ωB97X-D3(BJ) gives gaseous MoF4Cl2⁺ (doublet, cation of: dichlorotetrafluoromolybdenum) a minimum stockholder (Hirshfeld) spin population at an individual Cl atom of 0.00 and a maximum Hirshfeld atomic spin population for Cl of 0.98.